Formula & Space group & System & Functional & Remark & Defect formation energy [eV] \\
\hline
monoclinic GeN$_4$Si$_2$ & Cc, No. 9 & neutral V$_{N}$ center (site 1 of 4), 28-atom cell, from the pure elements & RPBE+D3 & doubtful: it includes the strain energy of another functional's geometry & 3.81 \\
β-N$_4$Si$_3$ & - & neutral O$_{i}$ center, 28-atom cell, Si-rich & SevenNet-l3i5 (machine-learned potential) & - & 1.84 \\